DFT results

Crystal, Space group, Case, Method, Remark, Result, measured
rock-salt ZrC, Fm-3m, -, PET-OMat-S (machine-learned potential), -, G_VRH 155.7 GPa; polycrystalline Young's modulus (Hill) 377.1 GPa; elastic stiffness constant C11 448.6 GPa; elastic stiffness constant C12 102.3 GPa; elastic stiffness constant C44 145.0 GPa; VRH Poisson's ratio 0.211, "shear modulus 162 GPa (298 K), Young's modulus 400 GPa (B1), C11 472 GPa (cubic, single crystal, 298 K), C12 100 GPa (rock salt (B1)), C44 159 GPa (rock salt, single crystal), Poisson's ratio 0.191"
Cd6S2Se3Te, P3m1, -, Stillinger-Weber (force field), -, G_VRH 30.57 GPa; polycrystalline Young's modulus (Hill) 76.95 GPa; elastic stiffness constant C11 94.07 GPa; elastic stiffness constant C12 33.35 GPa; elastic stiffness constant C13 30.36 GPa; elastic stiffness constant C33 102.2 GPa, -
MnZrO3, R3c, -, SevenNet-0 (machine-learned potential), -, G_VRH 56.58 GPa; polycrystalline Young's modulus (Hill) 149.9 GPa; elastic stiffness constant C11 232.1 GPa; elastic stiffness constant C12 121.0 GPa; elastic stiffness constant C13 100.6 GPa; elastic stiffness constant C33 185.9 GPa, -
Ru4HgPb, P-6m2, -, MACE-MPA-0 (machine-learned potential), -, G_VRH 39.70 GPa; polycrystalline Young's modulus (Hill) 111.3 GPa; elastic stiffness constant C11 255.1 GPa; elastic stiffness constant C12 188.2 GPa; elastic stiffness constant C13 109.7 GPa; elastic stiffness constant C33 382.3 GPa, -
SiAl7, P4/mmm, -, PET-OMAD-S (machine-learned potential), -, G_VRH 31.55 GPa; polycrystalline Young's modulus (Hill) 83.34 GPa; elastic stiffness constant C11 124.1 GPa; elastic stiffness constant C12 49.01 GPa; elastic stiffness constant C13 59.50 GPa; elastic stiffness constant C33 113.9 GPa, -
rock-salt indium nitride, -, lattice fixed to that of ScN, GGA-PBE, -, G_VRH 138.7 GPa; polycrystalline Young's modulus (Hill) 357.5 GPa; elastic stiffness constant C11 473.3 GPa; elastic stiffness constant C12 186.7 GPa; elastic stiffness constant C44 135.7 GPa, -
Bi3TaO7, P-1, -, SevenNet-0+D3(BJ) (machine-learned potential), -, G_VRH 42.69 GPa; polycrystalline Young's modulus (Hill) 112.2 GPa; VRH Poisson's ratio 0.314; polycrystalline P-wave velocity 4.091 km s⁻¹; polycrystalline transverse sound velocity 2.132 km s⁻¹; Debye temperature ΘD from the average sound velocity 289.4 K, -
zinc-blende aluminum phosphide, F-43m, -, GFN1-xTB (tight binding), -, G_VRH 38.01 GPa; polycrystalline Young's modulus (Hill) 96.53 GPa; elastic stiffness constant C11 103.2 GPa; elastic stiffness constant C12 53.30 GPa; elastic stiffness constant C44 50.41 GPa; VRH Poisson's ratio 0.270, -
Zr2O3S, Pmm2, -, SevenNet-0+D3(BJ) (machine-learned potential), doubtful: it relaxed to a cell whose proportions differ from the given one's by over 8%, G_VRH 30.87 GPa; polycrystalline Young's modulus (Hill) 80.50 GPa, -
In2GaAsSb2, C2/m, "C2 configuration, 50% heteroatomic pairs", PET-MAD-S 1.6 (machine-learned potential), -, G_VRH 21.15 GPa; polycrystalline Young's modulus (Hill) 56.28 GPa; maximum zone-centre vibrational frequency of the computational cell 154.7 1/cm; relative energy vs. Imm2 ordering -5.148 meV per atom; VRH Poisson's ratio 0.331; polycrystalline P-wave velocity 3.486 km s⁻¹, -
Ga2NP, P3m1, -, GGA-PBEsol, -, G_VRH 59.26 GPa; polycrystalline Young's modulus (Hill) 151.2 GPa; elastic stiffness constant C11 185.1 GPa; elastic stiffness constant C12 71.91 GPa; elastic stiffness constant C13 64.00 GPa; elastic stiffness constant C33 244.4 GPa, -
ScInGa2O6, R3, -, MACE-MPA-0 (machine-learned potential), -, G_VRH 72.65 GPa; polycrystalline Young's modulus (Hill) 191.6 GPa; elastic stiffness constant C11 295.3 GPa; elastic stiffness constant C12 144.6 GPa; elastic stiffness constant C13 109.4 GPa; elastic stiffness constant C33 273.1 GPa, -
CdZnSe2, P3m1, -, Stillinger-Weber (force field), -, G_VRH 30.09 GPa; polycrystalline Young's modulus (Hill) 77.38 GPa; structural energy difference relative to the P-4m2 form 5.67 meV per atom, -
Ba2MnTaO6, P4/mmm, -, PET-OMat-S (machine-learned potential), -, G_VRH 81.96 GPa; polycrystalline Young's modulus (Hill) 201.4 GPa; elastic stiffness constant C11 288.9 GPa; elastic stiffness constant C12 77.98 GPa; elastic stiffness constant C13 78.02 GPa; elastic stiffness constant C33 137.4 GPa, -
In5PSb4, R3m, -, PET-OMat-S (machine-learned potential), -, G_VRH 18.31 GPa; polycrystalline Young's modulus (Hill) 47.63 GPa; elastic stiffness constant C11 68.29 GPa; elastic stiffness constant C12 29.14 GPa; elastic stiffness constant C13 20.81 GPa; elastic stiffness constant C33 80.26 GPa, -
NaHgP, P63mc, -, GGA-PBEsol, -, G_VRH 13.37 GPa; polycrystalline Young's modulus (Hill) 35.36 GPa; elastic stiffness constant C11 97.31 GPa; elastic stiffness constant C12 47.85 GPa; elastic stiffness constant C13 5.83 GPa; elastic stiffness constant C33 37.68 GPa, -
HfTa2O6, I4/mmm, -, MACE-MPA-0 (machine-learned potential), -, G_VRH 63.04 GPa; polycrystalline Young's modulus (Hill) 176.5 GPa; elastic stiffness constant C11 394.4 GPa; elastic stiffness constant C12 316.5 GPa; elastic stiffness constant C13 175.0 GPa; elastic stiffness constant C33 529.6 GPa, -
Ir3Co5, Fmm2, -, SevenNet-0 (machine-learned potential), -, G_VRH 52.08 GPa; polycrystalline Young's modulus (Hill) 145.7 GPa; VRH Poisson's ratio 0.399; polycrystalline P-wave velocity 4.573 km s⁻¹; polycrystalline transverse sound velocity 1.877 km s⁻¹; Debye temperature ΘD from the average sound velocity 274.5 K, -
Pd2CuSn, P3m1, -, PET-OMat-S (machine-learned potential), -, G_VRH 19.92 GPa; polycrystalline Young's modulus (Hill) 56.18 GPa; elastic stiffness constant C11 107.5 GPa; elastic stiffness constant C12 89.41 GPa; elastic stiffness constant C13 102.8 GPa; elastic stiffness constant C33 183.5 GPa, -
Cd2ZnTe3, I-4m2, -, SevenNet-l3i5 (machine-learned potential), -, G_VRH 14.08 GPa; polycrystalline Young's modulus (Hill) 37.55 GPa; elastic stiffness constant C11 60.64 GPa; elastic stiffness constant C12 19.75 GPa; elastic stiffness constant C13 32.24 GPa; elastic stiffness constant C33 49.18 GPa, -
Pt6GeSi2, P31m, -, MACE-MPA-0 (machine-learned potential), -, G_VRH 40.36 GPa; polycrystalline Young's modulus (Hill) 112.7 GPa; VRH Poisson's ratio 0.396; polycrystalline P-wave velocity 3.860 km s⁻¹; polycrystalline transverse sound velocity 1.603 km s⁻¹; Debye temperature ΘD from the average sound velocity 217.7 K, -
HgSnSiO, R3m, -, SevenNet-l3i5 (machine-learned potential), -, G_VRH 14.26 GPa; polycrystalline Young's modulus (Hill) 39.17 GPa; elastic stiffness constant C11 66.50 GPa; elastic stiffness constant C12 36.79 GPa; elastic stiffness constant C13 44.03 GPa; elastic stiffness constant C33 88.57 GPa, -
PtAu, P-6m2, -, EAM (force field), doubtful: it relaxed to a cell whose proportions differ from the given one's by over 8%, G_VRH 40.23 GPa; polycrystalline Young's modulus (Hill) 111.6 GPa; energy relative to the CuPt-type phase 16.32 meV per atom, -
Ge3Sn, Cm, -, GFN1-xTB (tight binding), -, G_VRH 28.93 GPa; polycrystalline Young's modulus (Hill) 75.99 GPa; VRH Poisson's ratio 0.313; Vickers hardness HV from an empirical formula 4.369 GPa; polycrystalline P-wave velocity 4.463 km s⁻¹; polycrystalline transverse sound velocity 2.327 km s⁻¹, -
CoCu2Al, R-3m, -, PET-OMat-S (machine-learned potential), -, G_VRH 46.84 GPa; polycrystalline Young's modulus (Hill) 126.3 GPa; elastic stiffness constant C11 204.0 GPa; elastic stiffness constant C12 112.3 GPa; elastic stiffness constant C13 93.53 GPa; elastic stiffness constant C33 241.4 GPa, -
NaLaBiI, P4/mmm, -, r²SCAN, -, G_VRH 20.12 GPa; polycrystalline Young's modulus (Hill) 50.71 GPa; elastic stiffness constant C11 67.69 GPa; elastic stiffness constant C12 37.30 GPa; elastic stiffness constant C13 11.23 GPa, -
CoIrTi2CuAl5, Pm, -, SevenNet-0 (machine-learned potential), -, G_VRH 28.63 GPa; polycrystalline Young's modulus (Hill) 80.53 GPa; VRH Poisson's ratio 0.407; polycrystalline P-wave velocity 5.351 km s⁻¹; polycrystalline transverse sound velocity 2.123 km s⁻¹; Debye temperature ΘD from the average sound velocity 295.3 K, -
Ga3Al3As2Sb4, Cm, -, PET-OMat-S (machine-learned potential), -, G_VRH 30.35 GPa; polycrystalline Young's modulus (Hill) 75.83 GPa; VRH Poisson's ratio 0.249; Vickers hardness HV from an empirical formula 4.582 GPa; polycrystalline P-wave velocity 4.440 km s⁻¹; polycrystalline transverse sound velocity 2.565 km s⁻¹, -
SnSi5, I-4m2, -, PET-OMat-S (machine-learned potential), -, G_VRH 46.98 GPa; polycrystalline Young's modulus (Hill) 116.7 GPa; elastic stiffness constant C11 145.6 GPa; elastic stiffness constant C12 29.39 GPa; elastic stiffness constant C13 51.72 GPa; elastic stiffness constant C33 121.1 GPa, -
SnPb2Se2Te, Immm, -, MACE-MPA-0 (machine-learned potential), -, G_VRH 19.02 GPa; polycrystalline Young's modulus (Hill) 49.42 GPa; VRH Poisson's ratio 0.299; polycrystalline P-wave velocity 3.017 km s⁻¹; polycrystalline transverse sound velocity 1.615 km s⁻¹; Debye temperature ΘD from the average sound velocity 170.8 K, -
CuAu-type InGaAs2, -, -, PET-OMat-S (machine-learned potential), -, G_VRH 28.83 GPa; polycrystalline Young's modulus (Hill) 72.93 GPa; elastic stiffness constant C11 96.44 GPa; elastic stiffness constant C12 20.07 GPa; elastic stiffness constant C13 38.33 GPa; elastic stiffness constant C33 79.35 GPa, -
Ge3N2P2, P21/m, -, PET-OMat-S (machine-learned potential), -, G_VRH 44.10 GPa; polycrystalline Young's modulus (Hill) 110.8 GPa, -